Calculated properties

crystal  space group  case  theory  remark  specific surface energy [J/m²]
(010)-oriented BaBi2O6 surface  Fddd, no. 70  4.0 Å thin film  r²SCAN+rVV10  -  0.84
(100)-oriented Mg6AuGa surface  I4/mmm, no. 139  9.8 Å thin film  r²SCAN+D3(BJ)  -  0.84
(100)-oriented CaAl4 surface  I4/mmm, no. 139  10.7 Å thin film  r2SCAN meta-GGA  -  0.86
(110)-oriented NiCu2Zn3 surface  P4/mmm, no. 123  7.6 Å thin film  vdW-DF3-opt1  doubtful: it includes the strain energy of another functional's geometry  1.65
(010)-oriented Ag5Cu surface  Amm2, no. 38  8.4 Å thin film  MEAM (force field)  -  0.92
(010)-oriented Hg5Se3Te2 surface  Imm2, no. 44  11.1 Å thin film  DFT-LDA  doubtful: it includes the strain energy of another functional's geometry  0.31
Zr4ZnIn  C2/m  (110) surface, 7.2 Å film  DFT (PBEsol)  -  1.65
(110)-oriented Nb2RuTe4 surface  C2/m, no. 12  3.5 Å thin film  SevenNet-l3i5 (machine-learned potential)  doubtful  0.66
(110)-oriented BeSnSb2 surface  I-42d, no. 122  6.4 Å thin film  r2SCAN meta-GGA  -  0.69
(001)-oriented rock-salt yttrium monoselenide surface  Fm-3m, no. 225  8.5 Å thin film  r2SCAN meta-GGA  -  0.50
SrCa5Zn4  P4/mmm  (110) surface, 10.4 Å film  DFT (PBEsol)  -  0.63
YZrSe3  P21/m  (010) surface, 5.7 Å film  r²SCAN+SOC  -  0.77
(110)-oriented Pt5Al surface  P4/mmm, no. 123  9.8 Å thin film  r²SCAN+SOC  doubtful: it includes the strain energy of another functional's geometry  1.94
(11-20)-oriented Cd4SnS4Se surface  R3m, no. 160  7.8 Å thin film  HSE06 hybrid DFT  doubtful: it includes the strain energy of another functional's geometry  0.38
(100)-oriented La2Pd2Ge surface  P4/mbm, no. 127  11.3 Å thin film  r2SCAN meta-GGA  -  1.02
NbNiSi  Pnma  (001) surface, 14.0 Å film  DFT (PBEsol)  -  3.02